Compound  Space group  Case  measured  Method  Remark  Result
C22H18O2  P-1  at 2 GPa  -  rVV10  doubtful  reciprocal of the direction-averaged inverse hole effective mass 3.535 m_e
alpha-PbO2-type stannic oxide  Pbcn  -  -  DFT (r2SCAN)  doubtful  reciprocal of the direction-averaged inverse hole effective mass 2.242 m_e
NaAg2AlCl6  R3  +0.8% biaxial strain in the (10-10) plane  -  DFT (PBEsol)  doubtful  reciprocal of the direction-averaged inverse hole effective mass 4.195 m_e
RbBeSb  P63/mmc  -  -  mBEEF  -  reciprocal of the direction-averaged inverse hole effective mass 0.308 m_e
manganese bromide  C2/m  -  MnBr2 (CdI2 type, P-3m1): ordered moment 5 μB (for Mn)  r²SCAN+rVV10  -  reciprocal of the direction-averaged inverse hole effective mass 1.010 m_e; highest spin magnetic moment among all atomic sites 4.594 Bohr magnetons
Pb4GeS5  I4  -  -  mBEEF  -  reciprocal of the direction-averaged inverse hole effective mass 0.225 m_e
carbon diselenide  P42/mnm  -  -  rVV10  doubtful  reciprocal of the direction-averaged inverse hole effective mass 0.951 m_e
MgHgGe2P4  I-4  +1.2% uniaxial strain along [001]  -  DFT (PBEsol)  -  reciprocal of the direction-averaged inverse hole effective mass 0.240 m_e; median optical excitation energy 3.406 eV; elastic strain energy 0.508 meV atom⁻¹; uniaxial stress (tension positive) 0.658 GPa
CaMg2CdSe4  Fmmm  -  -  DFT (r2SCAN)  doubtful  reciprocal of the direction-averaged inverse hole effective mass 0.482 m_e
powellite (calcium molybdate)  -  +0.8% biaxial strain in the (100) plane  -  BEEF-vdW  -  reciprocal of the direction-averaged inverse hole effective mass 2.435 m_e; elastic strain energy 0.487 meV atom⁻¹; mean in-plane stress σ∥ (positive = tensile) 0.952 GPa
MgNa2SnS4  P-42m  -  -  DFT-LDA  doubtful  reciprocal of the direction-averaged inverse hole effective mass 1.731 m_e
ordered Pb2SnS0.5Te2.5  P3m1  -  -  optB88-vdW  doubtful  reciprocal of the direction-averaged inverse hole effective mass 0.082 m_e
LiTaSe3  R3c  -  -  MN12-L  -  reciprocal of the direction-averaged inverse hole effective mass 0.430 m_e
Ba2Sr4N3H3  C2/m  -  -  DFT (PBEsol)  doubtful  reciprocal of the direction-averaged inverse hole effective mass 1.471 m_e
C14H12O8S4  P-1  -1% uniaxial strain along [001]  -  rVV10  -  reciprocal of the direction-averaged inverse hole effective mass 2.087 m_e; elastic strain energy 0.099 meV atom⁻¹; uniaxial stress (tension positive) -0.239 GPa
Mg4HgS2Te3  Cm  -  -  LAK  -  reciprocal of the direction-averaged inverse hole effective mass 0.629 m_e
NaSbV4O12  P-1  +3% biaxial strain in the (001) plane, other dimensions held  -  vdW-DF-cx  doubtful  reciprocal of the direction-averaged inverse hole effective mass 4.697 m_e
ordered AlAs0.75Sb0.25  R3m  +1% uniaxial strain along [0001]  -  DFT (r2SCAN)  -  reciprocal of the direction-averaged inverse hole effective mass 0.275 m_e; elastic strain energy 0.973 meV atom⁻¹; uniaxial stress (tension positive) 1.281 GPa
ordered WSe0.75Te1.25  Cm  -  -  r²SCAN+rVV10  doubtful  reciprocal of the direction-averaged inverse hole effective mass 1.224 m_e
Al7P4Sb3  R3  -1% biaxial strain in the (11-20) plane  -  DFT (r2SCAN)  -  reciprocal of the direction-averaged inverse hole effective mass 0.352 m_e; elastic strain energy 2.277 meV atom⁻¹; mean in-plane stress σ∥ (positive = tensile) -1.536 GPa
C10H8I2N2Pt  C2/c  at 4 GPa  -  HSE06+D3(BJ)  doubtful  reciprocal of the direction-averaged inverse hole effective mass 1.959 m_e
Li2HgSiS3Se  Cm  -  -  DFT-LDA  doubtful  reciprocal of the direction-averaged inverse hole effective mass 1.375 m_e
ordered SrCaSi0.5Ge0.5  Imma  +3% biaxial strain in the (001) plane  -  GLLB-SC  doubtful  reciprocal of the direction-averaged inverse hole effective mass 2.014 m_e
CdGe2O5  P-1  -  -  DFT (PBEsol)  -  reciprocal of the direction-averaged inverse hole effective mass 4.109 m_e
RbPbP  P63mc  -  -  DFT (r2SCAN)  -  reciprocal of the direction-averaged inverse hole effective mass 0.485 m_e
NaInP  P-1  -  -  DFT-LDA  doubtful: the gap is so narrow that the bands may be inverted  reciprocal of the direction-averaged inverse hole effective mass 0.288 m_e
ordered Mg0.2Zn0.8S0.6Se0.4  R3m  -  -  vdW-DF-cx  -  reciprocal of the direction-averaged inverse hole effective mass 0.384 m_e
C9H9ClN2O2  P-1  +1.6% biaxial strain in the (001) plane  -  DFT-LDA  -  reciprocal of the direction-averaged inverse hole effective mass 2.556 m_e
Ag3PTe2S2  Pc  -  -  DFT (r2SCAN)  -  reciprocal of the direction-averaged inverse hole effective mass 0.678 m_e
wurtzite zinc(II) oxide  P63mc  +1.5% shear strain between [11-20] and [1-100]  unstrained ZnO (wurtzite, P63mc): hole mass 0.59 m_e  DFT (r2SCAN)  -  reciprocal of the direction-averaged inverse hole effective mass 0.579 m_e; elastic strain energy 0.363 meV atom⁻¹; shear stress 0.570 GPa
α-beryllia  -  -3.6% uniaxial strain along [1-100], other dimensions held  -  DFT (PBEsol)  -  reciprocal of the direction-averaged inverse hole effective mass 1.076 m_e; elastic strain energy 13.16 meV atom⁻¹; uniaxial stress (tension positive) -16.85 GPa
ordered Mg0.8Zn0.2S0.2Se0.8  P1  -2% uniaxial strain along [001]  -  DFT (PBEsol)  -  reciprocal of the direction-averaged inverse hole effective mass 0.500 m_e; elastic strain energy 1.531 meV atom⁻¹; uniaxial stress (tension positive) -0.958 GPa